DFT results

We ran G0W0@r2SCAN on the potassium iridium hydride K$_{3}$Ir$_{2}$H$_{9}$ (space group R-3c, no. 167) and found that its computed band gap by G0W0 is 4.77 eV.